Calculated properties

Task: estimate the RPBE//rev-vdW-DF2 result for the reaction OH* → H* + O* on Al-terminated RuAl(100) precovered with 20.5 O per nm² (1.07 nm² cell) (remark: the surface itself rearranges; the layer rearranges into a higher form than its reference, and a lower one may exist; an adsorbed state may be short-lived; the layer has a lower arrangement that the search missed; the barrier may be too high, as the path starts above the reactants' lowest state; the saddle has no imaginary mode on a rigid slab; may include a further rebuilding of the surface).
Answer: Ea from the adsorbed reactant 2.76 eV

Task: estimate the RPBE//rev-vdW-DF2 result for the dissociation of adsorbed Hacac into adsorbed acac and H on Ir(211) (Hacac: acetylacetone (enol), acac: acetylacetonate).
Answer: Ea from the adsorbed reactant 0.77 eV and saddle-point energy with respect to the gaseous reactant -0.03 eV

Task: estimate the LAK on r2SCAN geometries result for R3m-phase InGaZnO4 doped on the Ga site at Ce/(Ce + Ga) = 11.1 at.% (1.4×10²¹ Ce atoms/cm³) (crystal with Ga and Zn in separate layers, periodic array of neutral dopants, at the undoped r2SCAN lattice, no spin-orbit coupling) (remark: not checked against measurements; dopant states pin the Fermi level, so the carrier count is an estimate).
Answer: energy shift upon doping of the lowest majority-spin level of the split conduction band minimum 0.078 eV, spectral weight of the lowest sublevel of the split conduction band edge (majority spin) 76 %, doping-induced shift of the second-lowest sublevel of the split conduction band edge (majority spin) 0.787 eV and spectral weight of the second-lowest level into which the conduction band edge splits (majority spin) 15 %

Q: What does ωB97M-V/SMD//B3LYP-D4 with 12 explicit outer waters give for the reaction of [OsO4] with H2O in water to give [OsO4(OH)]⁻ and H⁺ (remark: this method missed its lab check; the method's mean absolute error on like measurements is 1.6 log units; a relaxation didn't converge)?
A: The pK_a at 25 °C is 12.8 and the ΔrG⦵(25 °C) is 72.8 kJ mol⁻¹.

Q: What does PBE0-D3(BJ) on r2SCAN+rVV10 geometries give for the reaction Si-H + H2 → Si-H + H2 of one molecule with one Si-H bond in Si44N62H26 model of a-SiN:H with 20% hydrogen content (at one 1.47 Å bond picked for a low product, with the attacked Si bonded to 1 H and 3 N, and the leaving H to 1 Si) (remark: the glass is a bond-switching model)?
A: The theoretical electronic gap of the cell at k = 0 before the gas molecule enters is 5.73 eV, the theoretical cell bandgap at the Γ point with the molecule adjacent, prior to reaction is 5.87 eV, the theoretical Γ-point band gap of the cell at the transition state is 5.62 eV and the theoretical band gap Eg of the simulation cell (Γ point, product) is 5.73 eV.

Q: What does r2SCAN with spin–orbit coupling + Boltzmann transport with a constant mean free path give for Pb3Sr [#221] (r2SCAN structure) (remark: the same calculation in r2SCAN missed its lab check; the lattice has imaginary phonons at 295 K in one or more functionals)?
A: The apparent charge-carrier density from the modulus of the mean Hall constant at 295 K is 0.306 ×10²² cm⁻³ and the Hall mobility at 295 K divided by the mean free path in nm is 6.72 cm²/Vs.

Q: What does optB88-vdW//rev-vdW-DF2 give for dissociation of adsorbed CH3CHCHC into CH2CHCHC* and H* on Si-terminated Mo3Si(110) (remark: the same calculation in rev-vdW-DF2 missed its lab check)?
A: The Ea from the adsorbed reactant is 1.24 eV.

Task: estimate the LAK on r2SCAN geometries result for an O atom (bonded to 1 In, 1 Ga and 2 Zn at 1.91 to 2.25 Å) in amorphous form of InGaZnO4 (defect-free, quenched sample 4) (remark: such values missed their lab check; a learned potential made the glass).
Answer: oxygen-17 quadrupolar coupling C_Q 3.07 MHz